Simulation summary

When rhombohedral TiAlCu3 [R3m] (R3m-ordered, unlike-pair fraction 57%) is calculated with EAM (force field), the volume per atom is 14.2 Å³/atom.
When monoclinic Ag3P11 [Cm] (-1.5% (001) biaxial strain) is calculated with r2SCAN, the directionally averaged hole effective mass (harmonic mean) is 0.348 m_0, the strain-induced change in total energy is 3.763 meV/atom and the half-trace of the in-plane stress tensor (compression negative) is -1.957 GPa.
We ran M08-SO on orthorhombic Pb2MgSe3 [Immm] and found that its calculated E_g^dir is 3.296 eV.
We ran PBEsol on triclinic Co2NiIr2Al5 [P-1] (C2/m site ordering) and found that its volume per atom is 12.3 Å³/atom.
We ran HSE06 on monoclinic CdGa4S7 [C2/c] and found that its calculated E_g^dir is 2.133 eV.
We ran PBEsol on monoclinic Pb7SnS6Se2 [C2/m] (-0.5% (100) biaxial strain) and found that its strain-induced change in total energy is 0.286 meV/atom and its half-trace of the in-plane stress tensor (compression negative) is -0.313 GPa.
We ran PET-OMat-S (machine-learned potential) on hexagonal Ni8CuAu3 [P-6m2] and found that its formation energy per atom is 0.21 eV per atom.
When tetragonal Sr2RuMnO6 [P4/mbm] is calculated with PBEsol, the net spin moment is 0.42 μB/atom.
When monoclinic C5Br8F4N2O [C2/c] is calculated with TM, the calculated band-gap energy is 2.82 eV.
We ran r2SCAN on hexagonal MnCoGe [P63/mmc] (-0.75% strain applied along the [11-20] axis) (remark: doubtful) and found that its strain-induced change in total energy is 0.472 meV/atom and its uniaxial stress (tension positive) is -1.583 GPa.
We ran HSE06 on hexagonal lithium aluminum oxide [P63/mmc] (external pressure of 12 GPa) and found that its CBM effective mass is 0.54 m_0.
When monoclinic C8H10 [P21/c] (external pressure of 2 GPa) is calculated with OFR2, the calculated E_g^dir is 4.169 eV.
We ran PBEsol on hexagonal BaAuP [P-6m2] (+1.5% strain applied along the [0001] axis) and found that its density of states within about 0.2 eV of the Fermi energy is 0.199 states/eV per atom, its strain-induced change in total energy is 1.424 meV/atom and its uniaxial stress (tension positive) is 1.104 GPa.
When orthorhombic Cr4Cu2CN [Pmm2] is calculated with vdW-DF-C09, the calculated band-gap energy is 0.00 eV.
We ran PBEsol on orthorhombic FeIn2 [Fddd] (remark: not the ground state) and found that its volume per atom is 18.1 Å³/atom.
When chalcopyrite copper gallium telluride (+3% strain applied along the [100] axis) is calculated with TASK, the CBM effective mass is 0.11 m_0.
We ran r2SCAN+SOC on rhombohedral W2GaC [R3m] (lattice fixed to that of Nb2GaC) and found that its density of states within about 0.2 eV of the Fermi energy is 0.673 states/eV per atom and its Fermi velocity averaged over the Fermi surface is 4.283 10⁵ m/s.
When rhombohedral B13C2 [R-3m] is calculated with BEEF-vdW, the formation energy per atom is -0.10 eV per atom.
We ran LDA on MoIrCuAl5 [P3m1] and found that its density of states within about 0.2 eV of the Fermi energy is 0.565 states/eV per atom.
We ran PET-OMat-S (machine-learned potential) on orthorhombic Pb3HgS4 [Pmm2] and found that its formation energy per atom is -0.39 eV per atom.
We ran optB88-vdW on Ti6RhPd [Pm-3] (on the lattice of V6RhPd) (remark: doubtful: the average over energy may be far from the value at the Fermi level itself, and can even change the other way) and found that its density of states within about 0.2 eV of the Fermi energy is 1.253 states/eV per atom.
When rhombohedral Ca2BiSbO6 [R-3] is calculated with LDA, the volume per atom is 13.6 Å³/atom.
When monoclinic SrPbCu4O6 [C2/m] is calculated with r2SCAN, the lattice parameter a is 7.841 Å, the lattice parameter b is 7.130 Å, the length of lattice vector c is 6.109 Å, the ρ is 6.624 g/cm^3, the mean nearest-neighbour distance is 2.022 Å and the lattice angle β of the conventional cell is 108.8 deg.
We ran r2SCAN on orthorhombic Pd4In [Imma] (lattice fixed to that of Au4In) and found that its mean nearest-neighbour distance is 2.845 Å and its mean distance between the Pd site and its first-shell neighbors is 2.990 Å.